First-principles data

CsCu5Se3 [Pmma] / PET-MAD corrected by r2SCAN, by classical dynamics (remark: an upper limit) / log σ<sub>ion</sub> (or upper bound) for Cu in the ideal lattice from DFT-corrected MLIP MD at T = 600 K: -3.30 S/cm